First-principles data

- the gas-phase dissociative electron attachment e⁻ + Ir(Me-amd)(CO) → Ir(Me-amd)⁻ (rearranged) + CO, Me-amd: N,N'-dimethylacetamidinato: B2GP-PLYP-D3(BJ)//ωB97X-D3(BJ) (remark: not checked against measurements; includes a large, rough spin-orbit shift; spin-contaminated) thermochemical threshold E_th(0 K) 2.77 eV
- gas-phase reaction AuBr → Au + Br: a collision-limit estimate on CCSD(T)//PBE0-D3(BJ) (remark: not checked against measurements) upper-bound log10 k(p→∞) at 200 °C, with k in s⁻¹ -13.2, upper-bound log10 k(p→∞) at 300 °C, with k in s⁻¹ -8.4, upper-bound log10 k(p→∞) at 400 °C, with k in s⁻¹ -5.0
- the gas-phase reaction Al(N(CH3)2)2(iPr-amd) → Al(CH3CH(CH3)NC(CH2)NCH(CH3)CH3)(N(CH3)2) + HN(CH3)2, iPr-amd: N,N'-diisopropylacetamidinate: transition-state theory on PBE0-D3(BJ) with Lindemann falloff (remark: the same calculation in ωB97M-V missed its lab check on main-group rates; the saddle lies below the separated products) log10(k/s⁻¹) at 300 °C and 100 Pa N2 -3.4
- single Mo adatom on one pseudomorphic layer of Ag grown on Ru(0001): r2SCAN+rVV10 (remark: the added element's arrangement is assumed) shortest adatom–Ag bond length at the saddle point of the hop with the lowest activation energy 2.78 angstrom, adatom z coordinate at the saddle point of the easiest hop, with the clean surface's topmost atom at z = 0 2.32 angstrom, Bader charge in the transition state (TS) of the easiest hop 0.40 e, magnitude of the Hirshfeld atomic spin population N↑ − N↓ of the adatom at the easiest hop's saddle point 4.61 μB
- conversion of adsorbed CHCHCHCHCHCHO and adsorbed oxygen into adsorbed CHCHCHCHCHCO and adsorbed OH on Rh(111): harmonic transition-state theory on r2SCAN+rVV10//rev-vdW-DF2 (remark: the same calculation in rev-vdW-DF2 missed its lab check on barriers; the slab's lower magnetic state isn't used) log10(k_f/s⁻¹) at 200 °C, per site at unit coverages -2.4, log10(k_f/s⁻¹) at 300 °C, per site at unit coverages 0.3, log10(k_f/s⁻¹) at 400 °C, per site at unit coverages 2.3, log10 of the reverse reaction rate per site in s⁻¹ at unit coverages and 300 °C -1.0
- hexagonal SiC (4H, P6₃mc) with 1.3×10²¹ Sb atoms/cm³ occupying 2.78% of the Si positions, neutral dopant in a periodic supercell, quasi-cubic site with 4 C neighbors, undoped r2SCAN lattice parameters, 3m site symmetry, without SOC: LAK on r2SCAN geometries (remark: not checked against measurements; another form is close in energy, and other methods may prefer it) valence-band shift ΔE_v relative to the undoped crystal, aligned at the host cores -0.048 eV, unfolded weight at the valence band edge E_v 99 %, Sb-projected weight of the valence-band edge 1.2 %, host-core-aligned shift of the conduction band minimum (CBM) with doping -0.131 eV, spectral weight P_Km(k) of the conduction band edge state 99 %, Sb-projected weight of the conduction-band edge 7.9 %
- OH adsorbate on Si(111) with a complete Si–H termination layer, 0.87 intact molecules per nm²: ωB97M-V//r2SCAN+rVV10 (remark: not checked against measurements; a bond of the surface opens) adsorption energy (negative if bound) -2.03 eV
- bare Cu(111), reaction RuCp2 → C10H9Ru* + H* (by C-H scission; RuCp2 = bis(cyclopentadienyl)ruthenium) at a full inhibitor layer of ethanol (bound by EtOH → C2H5O* + ½ H2; 4.7 per nm²), less one molecule per cell,, 1.48 nm² cell, gas at 10 Pa: transition-state theory on optB88-vdW//r2SCAN+rVV10 (remark: not checked against measurements; an unconfirmed saddle; assumes that the H is carried off; the inhibitors move aside, over an unknown barrier; with estimated vibrations) log10 of the net rate per site in s⁻¹ at 150 °C, for this reaction in the absence of competing ones -12.2, log10 of the net rate per site in s⁻¹ at 250 °C, for this reaction in the absence of competing ones -9.8, log10 of the net rate per site in s⁻¹ at 350 °C, for this reaction in the absence of competing ones -8.2
- bare W(110), C atom (in C8H23N4Ti; bonded to 3 H and N; one of 6 alike) of reacted Ti(NMe2)4 (split into C8H23N4Ti (on W) and H (on W)), coverage 0.88 per nm²: r2SCAN ΔSCF on r2SCAN+rVV10 geometries (remark: its lab check passed, but had no case like this; other products may be lower; the hole is probably overscreened in this small cell; a charge-transfer final state, so the main line may lie higher) C 1s binding energy (referenced to the Fermi level, calibrated to one measured line) 286.45 eV
- gas-phase reaction NiHCl → Ni + HCl: ωB97M-V//PBE0-D3(BJ) (remark: not checked against measurements; a ground state's spin is unsure; the program warned about an electronic state) 298 K reaction enthalpy 170.0 kJ mol⁻¹, Gibbs energy change on reaction at 298 K and 1 bar 142 kJ mol⁻¹, Gibbs energy change on reaction at 500 K and 1 bar 122 kJ mol⁻¹, Gibbs energy change on reaction at 700 K and 1 bar 103 kJ mol⁻¹
- amorphous InGaZnO_x (In/Ga/Zn molar ratio 4/1/1), Zn atom (neighbours O at 1.96, 2.04 and 2.04 Å; H at 1.75 Å; nearest metal In at 3.01 Å; 1.75 Å from the defect) at an O vacancy holding two H (charge 0; as two H on metals; the missing O was bonded to 2 In, 1 Ga and 1 Zn; nearest metals Ga at 2.0 Å, In at 2.4 Å, Zn at 2.4 Å, In at 2.5 Å and In at 3.2 Å): DFT-r2SCAN (remark: such values missed their lab check; a learned potential made the glass) ⁶⁷Zn quadrupole coupling constant (C_Q) -16.4 MHz, η_Q 0.71
- an isolated pair of neutral Mn and Kr atoms, lowest electronic state found, spin-unrestricted: scalar-relativistic r2SCAN ⟨S²⟩(R = 1.2 Å) 3.76, ⟨S²⟩(R = 1.3 Å) 3.76, ⟨S²⟩(R = 1.4 Å) 3.76, ⟨S²⟩(R = 1.5 Å) 3.77, ⟨S²⟩(R = 1.6 Å) 8.77, ⟨S²⟩(R = 1.8 Å) 8.79
- free-standing 2H-MoSe2 monolayer with Ge at the Se site: rev-vdW-DF2 (remark: such values missed their lab check) transition level ε(-1/-2) measured from the VBM 1.75 eV, transition level ε(-1/-2) measured down from the CBM -0.26 eV, defect level ε(-1/-2) with respect to the vacuum level -3.78 eV
- gaseous SiF3(OiPr)⁻, doublet, anion of: trifluoro(isopropoxy)silane: ωB97X-D3(BJ) (remark: the ion is at best metastable) center-to-ligand d_min(Si–F) 1.650 angstrom, longest center-to-ligand Si–F distance 1.710 angstrom, r(Si-O) 1.688 angstrom, smallest ∠(F–Si–F) 93 deg, θ_max(F–Si–F) 165 deg, smallest F–Si–O valence angle 94 deg
- monoclinic hafnium oxide, Ni_i, charge -1, spin 1/2, about C1 symmetry, nucleus: O with 1 Ni at 1.94 Å and 3 Hf at 2.07 to 2.15 Å, 1.94 Å from the atom with the most spin: r2SCAN on HSE06 geometries (remark: this charge is never the stable one) ¹⁷O C_Q -2.07 MHz, local spin population from Voronoi analysis 0.066 electrons
- single Na atom on freestanding pristine monolayer 1T-HfSe2, landing site, 48 atoms in the sheet supercell: HSE06+rVV10 on r2SCAN+rVV10 geometries (remark: the spin state depends on the k-mesh) highest occupied level relative to vacuum on the atom side -4.30 eV, LUMO level, with the atom-side vacuum level as zero -4.07 eV
- gaseous WHCl3⁺, doublet, cation of: trichlorohydridotungsten: ωB97X-D3(BJ) r(W-H) 1.664 angstrom, center-to-ligand d_min(W–Cl) 2.162 angstrom, longest center-to-ligand W–Cl distance 2.179 angstrom, smallest ∠(Cl–W–Cl) 112 deg, θ_max(Cl–W–Cl) 128 deg, smallest Cl–W–H valence angle 99 deg
- gas-phase dissociation OEt → C2H5 + O, parent molecule: ethoxyl radical: ωB97M-V//ωB97X-D3(BJ) (remark: not checked against measurements; a structure keeps a stray imaginary mode) bond strength (BDE, 0 K) 4.03 eV
- amorphous SiO2 surface bearing 4.1 OH groups per nm², reaction [C4H9O3P]H* + RuCp2 → [C4H9O3P]Ru(C5H5)* + CpH (RuCp2 = bis(cyclopentadienyl)ruthenium) at a full inhibitor layer of butylphosphonic acid (bound by BuPO3H2 + OH* → PC4H10O3* + H2O; 3.4 per nm²), less one molecule per cell,, surface cell area 1.45 nm², p = 10 Pa: transition-state theory on HSE06-D3(BJ)//r2SCAN+rVV10 (remark: not checked against measurements; one patch of a glass that a learned potential made; the slab has a lower form; with estimated vibrations) log10 of the net rate per site in s⁻¹ at 150 °C, for this reaction in the absence of competing ones -17.6, log10 of the net rate per site in s⁻¹ at 250 °C, for this reaction in the absence of competing ones -14.4, log10 of the net rate per site in s⁻¹ at 350 °C, for this reaction in the absence of competing ones -12.2
- Ir (111), bare, (dimethylamino)trimethylsilane adsorbed, surface cell area 1.02 nm², p = 10 Pa: transition-state theory on rev-vdW-DF2//r2SCAN+rVV10 (remark: this method missed its lab check on desorption) log₁₀ of the equilibrium fractional surface coverage of the undissociated molecule at 250 °C, reactions excluded -4.7
- cassiterite (tin dioxide), Al_Sn–Sb_Sn pair, charge 0, atom: O with 1 Sb at 1.99 Å, 1 Al at 2.02 Å and 1 Sn at 2.09 Å, 2.0 Å from the defect: PBEsol ΔSCF on r2SCAN geometries (remark: such values missed their lab check) binding-energy shift of the O 1s photoemission peak from its position in the defect-free material 0.08 eV
- dissociative electron attachment to gas-phase GaCl(NH3) yielding Cl⁻ and Ga(NH3): B2GP-PLYP-D3(BJ)//ωB97X-D3(BJ) (remark: not checked against measurements) thermochemical threshold E_th(0 K) 1.27 eV
- pristine α-Al2O3(0001), surface Al atom (bonded to 3 O, and to N of the adsorbate; 0.3 Å above the adsorbate-free surface's top heavy atom) beside intact adsorbed pyridine, surface coverage 0.73 nm⁻²: PBEsol ΔSCF on r2SCAN+rVV10 geometries (remark: its calibration, in a metal, may not carry over) Al 2p3/2 core-electron binding energy (CEBE) from the adsorbate-free substrate's vacuum level on a scale anchored to one measured line 78.08 eV
- H atom loss from gaseous Ga(O)H to form GaO: B2GP-PLYP-D3(BJ)//ωB97X-D3(BJ) (remark: not checked against measurements) bond strength (BDE, 0 K) 3.17 eV
- ligand-transfer intermediate in the gas-phase reaction NbF5 + AlH3 → NbHF4 + AlH2F, singlet state, old and new bonds both present: ωB97X-D3(BJ) aluminum–fluorine distance for the bond that the reaction forms 1.80 angstrom, Mayer bond order for the aluminum–fluorine bond established in the course of the reaction 0.61
- rhombohedral yttrium oxyfluoride, C_Y: DD-RSH-CAM (remark: the host's gap may be too wide; this method missed its lab check) transition level ε(+1/-1) measured from the VBM 5.95 eV, transition level ε(+1/-1) measured down from the CBM 2.58 eV, transition level ε(-1/-3) measured from the VBM 6.64 eV, transition level ε(-1/-3) measured down from the CBM 1.89 eV
- amorphous InGaZnO_x (In/Ga/Zn molar ratio 2/1/2), O atom (bonded to 1 In, 1 Ga and 2 Zn at 1.87 to 2.21 Å), undefected host, quenched structure no. 2: LAK on r2SCAN geometries (remark: such values missed their lab check; a learned potential made the glass) C_Q (e²qQ/h) of ¹⁷O 2.56 MHz
- YAuAl [Pnma], r2SCAN-optimized geometry with lattice parameters b < a < c: LAK areal ballistic conductance for transport normal to the (001) plane 0.325 ×10¹⁵ S/m², areal ballistic conductance for transport normal to the (100) plane 0.325 ×10¹⁵ S/m², areal ballistic conductance for transport normal to the (010) plane 0.555 ×10¹⁵ S/m², areal ballistic conductance for transport normal to the (110) plane 0.497 ×10¹⁵ S/m², areal ballistic conductance for transport normal to the (101) plane 0.330 ×10¹⁵ S/m², areal ballistic conductance for transport normal to the (011) plane 0.519 ×10¹⁵ S/m²
- two-atom system of uncharged Br and Hg in free space, classical trajectories on the repulsive branch of the lowest potential curve found, at the stated c.m. energy: scalar-relativistic CCSD(T) (remark: not checked against measurements) diffusion cross-section Q⁽¹⁾ at E = 100 eV 5.11 Å², diffusion cross-section Q⁽¹⁾ at E = 300 eV 3.32 Å², diffusion cross-section Q⁽¹⁾ at E = 1000 eV 1.91 Å², diffusion cross-section Q⁽¹⁾ at E = 3000 eV 1.04 Å²
- an O vacancy near the interface of amorphous HfO2 on amorphous Al2O3, 1.9 Å into the amorphous HfO2 from interface 1, total charge +1, reaction: H in the O vacancy → the vacancy + H on a nearby anion: DFT-r2SCAN (remark: one path at one site in one model; only H's modes are counted; not checked against measurements) ΔZPE of the forward barrier for H 0.000 eV, ZPE correction to the forward barrier (D) 0.000 eV, ΔZPE of the reverse barrier with hydrogen -0.123 eV, ZPVE correction to the reverse reaction barrier with D -0.087 eV, zero-point energy correction to the reaction energy, with hydrogen 0.123 eV, difference in zero-point energy between products and reactants, with deuterium 0.087 eV
- reaction Hf(N(CH3)2)3N* → Hf(N(CH3)2)3* + N* on Hf/N-terminated HfN(100): harmonic transition-state theory on RPBE//rev-vdW-DF2 (remark: the program warned about an electronic state) decadic logarithm of the forward rate coefficient in s⁻¹ at 200 °C -21.5, decadic logarithm of the forward rate coefficient in s⁻¹ at 300 °C -15.6, decadic logarithm of the forward rate coefficient in s⁻¹ at 400 °C -11.4, log10 of the reverse reaction rate per site in s⁻¹ at unit coverages and 300 °C 7.7
- gas-phase reaction BF3(NHMe2) → BF3 + HNMe2: a collision-limit estimate on r2SCAN-D4//PBE0-D3(BJ) (remark: not checked against measurements) upper-bound log10 k(p→∞) at 200 °C, with k in s⁻¹ 5.5, upper-bound log10 k(p→∞) at 300 °C, with k in s⁻¹ 7.7, upper-bound log10 k(p→∞) at 400 °C, with k in s⁻¹ 9.3